Al adatom on Hf(0001); DFT (PBEsol); adatom–Hf bond length (shortest) at the lowest-barrier diffusion transition state 2.74 Å; zTS − z_top(clean) for the lowest-barrier hop 2.11 Å; magnitude of the adatom's Hirshfeld spin moment at the transition state of the lowest-barrier hop 0.00 μB